Computed values

Compound & Symmetry & Case & Functional & Remark & Result \\
\hline
PbSb2O6-type SrSb2O6 (10-11) surface & - & O termination above O and Sb & r²SCAN & - & position of filled surface states above the valence band edge 0.77 eV; direction-averaged surface stress (tensile positive) 0.9 N/m \\
AlN & - & (Ge_Al + N_i) complex & HSE & - & binding energy E_b (energy cost of separating the pair) for (Ge_Al–N_i)^{••} formed from Ge_Al^{•} + N_i^{•} -0.86 eV; binding energy E_b (energy cost of separating the pair) for (Ge_Al–N_i)^{•} formed from Ge_Al^{•} + N_i^{×} 0.02 eV; binding energy E_b (energy cost of separating the pair) for (Ge_Al–N_i)^{×} formed from Ge_Al^{•} + N_i′ 0.82 eV; binding energy E_b (energy cost of separating the pair) for (Ge_Al–N_i)′′ formed from Ge_Al′ + N_i′ 1.30 eV \\
orthorhombic MgCaB14 (010) surface & No. 74 & half a plane of CaMg termination above B, from the bulk band edges & HSE & - & ionization energy 4.23 eV \\
wurtzite-stannite ZnCu2GeS4 & No. 31 & point defect Vac_Cu & DD-RSH-CAM & - & acceptor level (0/−1) above E_v 0.09 eV; acceptor level (0/−1) below E_c 2.23 eV \\
A-type Y2O3 & - & point defect N_O, 1a (0, 0, 0) & r2SCAN with HSE06 band edges & - & unpaired electron count at charge +3 0.00; unpaired electron count at charge +2 1; unpaired electron count at charge +1 0.00; unpaired electron count at charge 0 1; unpaired electron count at charge -1 0.00 \\
Gd2Si0.625Ge0.375O5 & No. 14 & random mixed crystal & r²SCAN & - & mean separation between nearest-neighbor silicon and oxygen atoms 1.63 angstrom; mean separation between nearest-neighbor germanium and oxygen atoms 1.75 angstrom \\
Ba4Nb0.75Ta1.25O9 & No. 176 & random mixed crystal & r²SCAN & - & mean separation between nearest-neighbor niobium and oxygen atoms 2.03 angstrom; mean separation between nearest-neighbor tantalum and oxygen atoms 2.02 angstrom \\
monoclinic Ba6As2PN (011) surface & No. 14 & half a plane of Ba termination above Ba, from the bulk band edges & r2SCAN+rVV10 & - & ionization energy 2.73 eV \\
orthorhombic CuYS2 & No. 62 & point defect Cr_Cu, in the growth environment that most promotes this defect & r2SCAN with HSE06 band edges & - & formation energy E_f of the defect with charge +2 for a Fermi level at the top of the valence band 0.21 eV; formation energy E_f of the defect with charge +1 for a Fermi level at the top of the valence band 0.63 eV; formation energy E_f of the defect with charge 0 for a Fermi level at the top of the valence band 1.69 eV; formation energy E_f of the defect with charge -1 for a Fermi level at the top of the valence band 4.34 eV; formation energy E_f of the defect with charge -2 for a Fermi level at the top of the valence band 7.47 eV \\
TaSb2 & C2/m & (001) surface, ending in Sb over Ta & r²SCAN & - & direction-averaged surface stress (tensile positive) 3.0 N/m \\
α-V2O5 & Pmmn & N on O's site, site 4e at 0.25 0.1 0.49 & HSE & - & triple donor level (+3/+2) above E_v 1.27 eV; triple donor level (+3/+2) below E_c 2.10 eV \\
rhombohedral MoLa6O12 & No. 148 & point defect La_Mo, in the growth environment that most promotes this defect & r2SCAN with HSE06 band edges & further charges may be stable & formation energy E_f of the defect with charge -1 for a Fermi level at the top of the valence band 4.93 eV; formation energy E_f of the defect with charge -2 for a Fermi level at the top of the valence band 5.38 eV; formation energy E_f of the defect with charge -3 for a Fermi level at the top of the valence band 6.34 eV \\
zircon-type ZrSiO4 & No. 141 & Cl interstitial migration, q=-1 & HSE & In r2SCAN a form with the displaced host atom further from the guest, or the host further rearranged, lies up to 0.5 eV below the lowest compact form & barrier to migration in the [0 0 1] direction 0.08 eV \\
Y2Ti3Si4 & P21/c & (001) surface, ending in half a plane of Ti over Y & r²SCAN & - & vacuum work function 3.41 eV \\
cubic PtCeBa2O6 (111) surface & No. 225 & half a plane of Pt termination above BaO3 & r²SCAN & - & surface LUMO depth below the bulk conduction band minimum 0.76 eV; direction-averaged surface stress (tensile positive) -1.3 N/m \\
BiBr3 & C2/m & - & HSE & - & theoretical energy band gap of an isolated layer 3.78 eV \\